Simulation summary

LiTlBaMgCrO4(PO4)2 (P-3) was studied in r2SCAN+rVV10, where its volume per atom equals 12.4 Å3/atom. Within r2SCAN, zinc-blende SnGe is found to have a volume per atom of 28.8 Å3/atom.